Compound; Space group; Case; Method; Remark; Result; lab value
ordered AgI₀.₇₅Cl₀.₂₅; Pm-3m, cubic; -; PET-MAD-S 1.6+D3(BJ) (machine-learned potential); -; lowest optical phonon at the zone centre (negative if imaginary) -39.12 cm⁻¹; -
TaS₂; -; 2D form; PET-OMAD-S (machine-learned potential); -; lowest optical phonon at the zone centre (negative if imaginary) 237.9 cm⁻¹; -
GeSi4C5; R3m; -; PET-MAD-S 1.6 (machine-learned potential); -; lowest optical phonon at the zone centre (negative if imaginary) 133.7 cm⁻¹; -
ordered TiPtSi₀.₅Ge₀.₅; P-4m2, tetragonal; [100] axis strained uniaxially by -1.2%; PET-OMAD-S (machine-learned potential); -; lowest optical phonon at the zone centre (negative if imaginary) 104.6 cm⁻¹; -
ordered GaP₀.₅As₀.₅; P3m1, trigonal; using the In₂PAs cell parameters; PET-OMAD-S (machine-learned potential); -; lowest optical phonon at the zone centre (negative if imaginary) 72.08 cm⁻¹; -
CaF2-type CoSi₂; -; [111] axis strained by -3%, remaining dimensions unchanged; PBEsol; -; lowest optical phonon at the zone centre (negative if imaginary) 358.1 cm⁻¹; -
Ba₂HgGa₂O₆; R-3m, rhombohedral; -; MACE-MPA-0 (machine-learned potential); -; lowest optical phonon at the zone centre (negative if imaginary) -132.9 cm⁻¹; -
ordered Mg₀.₇₅Hg₀.₂₅O; Cmmm, orthorhombic; -; PBE; -; lowest optical phonon at the zone centre (negative if imaginary) 94.70 cm⁻¹; -
marcasite-type RuSb₂; -; (001)-plane biaxial strain: +2%, cell clamped out of plane; rev-vdW-DF2; -; lowest optical phonon at the zone centre (negative if imaginary) 85.00 cm⁻¹; -
ordered Cd₀.₅Zn₀.₅Te; P3m1, trigonal; -; bond-order (force field); -; lowest optical phonon at the zone centre (negative if imaginary) 62.19 cm⁻¹; -
YScGaN₃; P3m1, trigonal; -; PBEsol; -; "lowest optical phonon at the zone centre (negative if imaginary) 93.60 cm⁻¹; mean electronic relative permittivity 9.815; long-wavelength refractive index (mean over directions) 3.133"; -
ordered Sn₀.₅Si₀.₅O₂; F-43m, cubic; -; r²SCAN+D3(BJ)-ATM; -; lowest optical phonon at the zone centre (negative if imaginary) -119.8 cm⁻¹; -
NbSe2; -; sheet; optB88-vdW; -; lowest optical phonon at the zone centre (negative if imaginary) 121.0 cm⁻¹; -
GeSi₁₁; Pmm2, orthorhombic; [010] axis strained uniaxially by +3%; PBEsol; -; lowest optical phonon at the zone centre (negative if imaginary) 92.10 cm⁻¹; -
1T-PtS₂; P-3m1, trigonal; using the PtSe₂ cell parameters; LDA; -; lowest optical phonon at the zone centre (negative if imaginary) 255.3 cm⁻¹; -
TlAuSnF₆; P3m1, trigonal; -; SevenNet-0 (machine-learned potential); -; lowest optical phonon at the zone centre (negative if imaginary) -109.0 cm⁻¹; -
WS₂; -; 2D form, ε_biax = -2% in plane; revPBE; -; lowest optical phonon at the zone centre (negative if imaginary) 288.8 cm⁻¹; -
GeSSe; P3m1; -; PBE+D3(BJ); -; lowest optical phonon at the zone centre (negative if imaginary) 28.58 cm⁻¹; -
SnCdS₂; P4/mmm, tetragonal; [100] axis strained uniaxially by +2%; PET-OMAD-S (machine-learned potential); -; lowest optical phonon at the zone centre (negative if imaginary) 48.79 cm⁻¹; -
low quartz (SiO₂); -; (0001)-plane biaxial strain: -4.5%, cell clamped out of plane; PBEsol; -; "lowest optical phonon at the zone centre (negative if imaginary) 140.5 cm⁻¹; mean electronic relative permittivity 2.617"; unstrained SiO2 (α-quartz, P3121): electronic permittivity 2.4
ordered ZnS₀.₂₅Se₀.₂₅Te₀.₅; R3m, rhombohedral; -; MACE-MPA-0 (machine-learned potential); -; lowest optical phonon at the zone centre (negative if imaginary) 32.29 cm⁻¹; -
CuAl₃; Pm-3m, cubic; -; EAM (force field); -; lowest optical phonon at the zone centre (negative if imaginary) 161.0 cm⁻¹; -
ordered Zr₀.₂₅Ti₀.₇₅Si; Pmm2, orthorhombic; -; MACE-MPA-0 (machine-learned potential); -; lowest optical phonon at the zone centre (negative if imaginary) 86.33 cm⁻¹; -
ScNbSi₂; Pmn2₁, orthorhombic; biaxially strained by -1.2% in the (010) plane; PET-MAD-S 1.6 (machine-learned potential); -; lowest optical phonon at the zone centre (negative if imaginary) 151.3 cm⁻¹; -
Ba2HfPbO6; P4/mmm; +3% biaxial strain in the (001) plane, other dimensions held; PET-MAD-S 1.6+D3(BJ) (machine-learned potential); -; lowest optical phonon at the zone centre (negative if imaginary) 41.64 cm⁻¹; -
CaCl₂; Fm-3m, cubic; -; PBEsol; -; "lowest optical phonon at the zone centre (negative if imaginary) 159.0 cm⁻¹; mean electronic relative permittivity 3.223"; -
CdMnSe₂; R3m, rhombohedral; -; PBEsol; not the ground state; lowest optical phonon at the zone centre (negative if imaginary) 34.11 cm⁻¹; -
α-BeCl₂; Ibam, orthorhombic; -; r²SCAN+D3(BJ); -; lowest optical phonon at the zone centre (negative if imaginary) 75.69 cm⁻¹; -
AlN; F-43m, cubic; biaxially strained by +2% in the (111) plane; PBE; -; "lowest optical phonon at the zone centre (negative if imaginary) 597.2 cm⁻¹; mean electronic relative permittivity 4.713; long-wavelength refractive index (mean over directions) 2.171; birefringence (extraordinary less ordinary index) -0.022"; "unstrained AlN (wurtzite, P63mc): refractive index 2.2 (300 K); unstrained AlN (zinc blende, F-43m): electronic permittivity 4.2"
Cs₂HfPCl; P-6m2, hexagonal; -; PET-OMat-S (machine-learned potential); -; lowest optical phonon at the zone centre (negative if imaginary) 19.69 cm⁻¹; -
Ba₂ZrPbO₆; Fm-3m, cubic; using the Ba₂ZrTiO₆ cell parameters; PBE; -; "lowest optical phonon at the zone centre (negative if imaginary) -115.9 cm⁻¹; mean electronic relative permittivity 4.951; long-wavelength refractive index (mean over directions) 2.225; birefringence (extraordinary less ordinary index) 0.000"; -
ordered Ge₀.₅Si₀.₅O₂; Cmmm, orthorhombic; -; PBE; -; "lowest optical phonon at the zone centre (negative if imaginary) 184.9 cm⁻¹; mean electronic relative permittivity 3.941; long-wavelength refractive index (mean over directions) 1.985"; -